Calculated properties

With r2SCAN meta-GGA, we obtain for TaNiAl [Amm2] (remark: the magnetic order is undecided) a net magnetic moment μ of 0.0 μ_B/atom.
With HSE06 hybrid DFT, we obtain for Ho$_2$C$_2$Te [#12] (remark: 4f moments left out) a net magnetic moment μ of 0.0 μ_B/atom.
With r2SCAN+U, we obtain for Cu2Mg(PO4)2 [P21/c] a net magnetic moment μ of 0.0 μ_B/atom.
Calculations on SrMg$_2$Ag$_4$ [#139] with r2SCAN meta-GGA yield a net magnetic moment μ of 0.0 μ_B/atom.